Computed values

Calculations on an O vacancy in the near-interface region of the SiO2/4H-SiC stack with polar interfaces, model 3 (4.4 Å into the amorphous SiO2 from interface 2, the C face, (000-1), of 4H-SiC against SiO2, at a site bonded to 2 Si, Fermi level at the VBM of 4H-SiC, against O2 molecules) with HSE06 hybrid DFT (remark: one site in one model; not checked against measurements) yield a formation energy (charge +2) of 6.14 eV, a formation energy (charge +1) of 6.72 eV and a formation energy (charge 0) of 5.24 eV.
With RPBE//rev-vdW-DF2, we obtain for CHOH on N(CH3)2/Mo(110) at a precoverage of 4.5 N(CH3)2/nm² (1.12 nm² cell) (remark: the same calculation in rev-vdW-DF2 missed its lab check on clean surfaces) a formation energy (against CH4(g), H2O(g) and H2(g)) of 2.29 eV.
Calculations on interstitial H near the HfO2/Ge(001) interface (0.4 Å into the Ge from interface 2, the lower (001) face of Ge against HfO2, bonded to 1 O at charge +1, bonded to 1 O at charge -1, Fermi level at the VBM of Ge, against H2 molecules) with HSE06 hybrid DFT (remark: one site in one model; includes a wider rearrangement of the stack; the H stays a proton, with its electrons on the stack's own atoms; its depth differs with its charge; not checked against measurements) yield a formation energy (charge -1) of 0.87 eV.
Calculations on IrCl(CO) on the Si-terminated IrSi(011) surface (axes b < a < c) with a precoverage of 2.5 Cl per nm² (1.57 nm² cell) with RPBE//rev-vdW-DF2 (remark: the same calculation in rev-vdW-DF2 missed its lab check on clean surfaces; an adsorbed state may be short-lived) yield a formation energy (against Ir(s), CH4(g), H2O(g), HCl(g) and H2(g)) of 1.17 eV and a change in adsorption energy from the clean surface (positive if weaker) of 0.16 eV.
Calculations on Cu(vtms) adsorbed on Al/Cu-terminated θ-CuAl2(101) (vtms: vinyltrimethylsilane, SiC5H12) with RPBE//rev-vdW-DF2 (remark: the same calculation in rev-vdW-DF2 missed its lab check) yield a formation energy (against Cu(s), CH4(g), SiH4(g) and H2(g)) of 3.72 eV.
With HSE06 hybrid DFT, we obtain for a Si vacancy near the SiO2/Si0.75Ge0.25(001) interface (Si0.75Ge0.25 strained to Si) (3.5 Å into the Si0.75Ge0.25 from interface 1, at a site bonded to 1 Ge + 3 Si, Fermi level at the VBM of Si0.75Ge0.25, against Si) (remark: one site in one model; a nearby site is lower; a lower state of another sort isn't counted; not checked against measurements) a formation energy (charge +1) of 4.32 eV and a formation energy (charge -2) of 5.12 eV.
With rev-vdW-DF2, we obtain for SiH2I adsorbed on Si-terminated tetragonal WSi2(112) precovered with 4.0 N(CH3)2 per nm² (1.24 nm² cell) (remark: this method missed its lab check on clean surfaces) a formation energy (against SiH4(g), HI(g) and H2(g)) of -1.22 eV.
Calculations on Ir(cyclo[CCH2CH2CHCHCH2CH2CH])(MeCp) adsorbed on Ir(111) precovered with 3.7 N per nm² (1.61 nm² cell) with optB88-vdW//rev-vdW-DF2 (remark: the same calculation in rev-vdW-DF2 missed its lab check on clean surfaces; an adsorbate's ring lies on the surface, and has nearly left its metal) yield a formation energy (against Ir(s), CH4(g) and H2(g)) of 12.03 eV and a change in adsorption energy from the clean surface (positive if weaker) of 0.63 eV.
With rev-vdW-DF2, we obtain for CH3C(CH2)CH2 adsorbed on Al-terminated NiAl(100) (remark: this method missed its lab check) a formation energy (against CH4(g) and H2(g)) of 1.84 eV.
With optB88-vdW//rev-vdW-DF2, we obtain for atomic H adsorbed on Si-terminated Mo3Si(110) precovered with 3.7 PF3 per nm² (1.35 nm² cell) (remark: the same calculation in rev-vdW-DF2 missed its lab check on clean surfaces) a formation energy (against H2(g)) of -0.17 eV and a change in adsorption energy from the clean surface (positive if weaker) of -0.14 eV.
With HISS, we obtain for interstitial O atom in the vicinity of the a-Al2O3/a-SiO2 interface (2.0 Å into the amorphous Al2O3 from interface 1, bonded to 3 Al at charge +2, bonded to 4 Al at charge -2, Fermi level at the VBM of amorphous Al2O3, against O2 molecules) (remark: one site in one model; includes a wider rearrangement of the stack; not converged with the cell's size; an unsure charge correction; not checked against measurements) a formation energy (charge -2) of 4.60 eV.
Calculations on CCCC adsorbed on Sc/Si-terminated ScSi(010) (axes c < a < b) with RPBE//rev-vdW-DF2 (remark: the same calculation in rev-vdW-DF2 missed its lab check) yield a formation energy (against CH4(g) and H2(g)) of 7.56 eV.
Calculations on C2H5 adsorbed on Rh(111) precovered with 9.9 CO per nm² (1.01 nm² cell) with RPBE//rev-vdW-DF2 (remark: the same calculation in rev-vdW-DF2 missed its lab check on clean surfaces) yield a formation energy (against CH4(g) and H2(g)) of 3.00 eV and a change in adsorption energy from the clean surface (positive if weaker) of 1.26 eV.
Calculations on interstitial O near the interface of amorphous SiO2 on amorphous InGaZnO4 (5.7 Å into the amorphous InGaZnO4 from interface 1, bonded to 1 In + 1 O + 1 Zn at charge +2, bonded to 2 Ga + 1 In + 1 Zn at charge -2, Fermi level at the VBM of amorphous InGaZnO4, against O2 molecules) with HSE06 hybrid DFT (remark: one site in one model; not converged with the cell's size; an unsure charge correction; its depth differs with its charge; not checked against measurements) yield a formation energy (charge +2) of -1.36 eV.
With r2SCAN meta-GGA, we obtain for As at the Al site near the cation-terminated In0.5Ga0.5As(001) interface with Al2O3 on top (1.5 Å into the amorphous Al2O3 from interface 1, the upper cation-terminated (001) face of In0.5Ga0.5As against Al2O3, at a site bonded to 4 O, Fermi level at the VBM of In0.5Ga0.5As, against grey As and fcc Al) (remark: one site in one model; includes a wider rearrangement of the stack; not converged with the cell's size; not checked against measurements) a formation energy (charge -2) of 6.66 eV.
Calculations on AlH(acac) adsorbed on Al/Cu-terminated η2-CuAl(001) (axes b < c < a) (acac: acetylacetonate) with optB88-vdW//rev-vdW-DF2 (remark: the same calculation in rev-vdW-DF2 missed its lab check) yield a formation energy (against Al(s), CH4(g), H2O(g) and H2(g)) of 1.31 eV.
Calculations on interstitial C atom in the vicinity of the a-HfO2/a-InGaZn4O7 interface (6.0 Å into the amorphous InGaZn4O7 from interface 2, bonded to 3 O at charge +4, Fermi level at the VBM of amorphous InGaZn4O7, against graphite) with r2SCAN meta-GGA (remark: one site in one model; includes a wider rearrangement of the stack; not converged with the cell's size; not checked against measurements) yield a formation energy (charge +4) of -5.18 eV.
Calculations on O interstitial in amorphous In-Zn-O (In:Zn = 5:1) (at a site where it rests at charge 0 as a peroxide ion, with O bonded to Zn at 2.02 Å, Zn at 2.04 Å, In at 2.26 Å, and O bonded to In at 2.14 Å, In at 2.15 Å, Fermi level at the conduction band minimum, against ½O2) with DD-PBE0 (remark: a learned potential made the glass; not checked against measurements, and a related check on crystals missed; one site in one model; includes a lasting rearrangement of the glass) yield a formation energy (charge 0) of 1.03 eV and a formation energy (charge -2) of -0.57 eV.
Calculations on interstitial H near the interface of SiO2 on Si(111) (5.2 Å into the amorphous SiO2 from interface 1, bonded to 1 H at charge +1, bonded to 1 H at charge -1, Fermi level at the VBM of Si, against H2 molecules) with HISS (remark: one site in one model; its rebonding leaves an atom further out short of a bond; the defect moves or rebonds away from this site; not checked against measurements) yield a formation energy (charge +1) of 0.09 eV, a formation energy (charge 0) of 0.45 eV and a formation energy (charge -1) of 1.72 eV.
With HSE06 hybrid DFT, we obtain for interstitial H near the interface of HfO2/SiO2 on Si(001) (1.4 Å into the amorphous SiO2 from interface 1, the upper (001) face of Si against SiO2, bonded to 2 Si at charge +1, bonded to 1 Si at charge -1, Fermi level at the VBM of Si, against H2 molecules) (remark: one site in one model; its depth differs with its charge; not checked against measurements) a formation energy (charge +1) of 0.53 eV.
Calculations on interstitial O atom in the vicinity of the a-ZrO2/a-Al2O3 interface (5.1 Å into the amorphous Al2O3 from interface 2, bonded to 2 O at charge +2, bonded to 3 Al at charge -2, Fermi level at the VBM of amorphous ZrO2, against O2 molecules) with HSE06 hybrid DFT (remark: one site in one model; the defect moves or rebonds away from this site; not converged with the cell's size; not checked against measurements) yield a formation energy (charge -2) of 4.99 eV.
With HISS, we obtain for O at an interstitial site in amorphous In-Ga-Zn oxide (In:Ga:Zn = 3:1:1 at. ratio) (at a site where it rests at charge 0 as a peroxide ion, with O bonded to Zn at 2.00 Å, In at 2.19 Å, In at 2.21 Å, and O bonded to In at 2.33 Å, In at 2.42 Å, Zn at 2.50 Å, In at 2.55 Å, Fermi level at the conduction band minimum, against ½O2) (remark: a learned potential made the glass; not checked against measurements, and a related check on crystals missed; one site in one model; includes a lasting rearrangement of the glass) a formation energy (charge -2) of -1.56 eV.
Calculations on La_Si near the SiO2/Si3N4 interface (1.8 Å into the amorphous SiO2 from interface 2, at a site bonded to 1 N + 3 O, Fermi level at the VBM of amorphous Si3N4, against double hcp La and Si) with r2SCAN meta-GGA (remark: one site in one model; not checked against measurements) yield a formation energy (charge -1) of 0.90 eV.
With HSE06 hybrid DFT, we obtain for interstitial O atom in the vicinity of the a-Al2O3/a-In3GaZn2O8 interface (0.3 Å into the amorphous Al2O3 from interface 1, bonded to 3 Al at charge 0, bonded to 3 Al + 1 In at charge -2, Fermi level at the VBM of amorphous In3GaZn2O8, against O2 molecules) (remark: one site in one model; the defect moves or rebonds away from this site; its depth differs with its charge; not checked against measurements) a formation energy (charge -1) of 3.48 eV.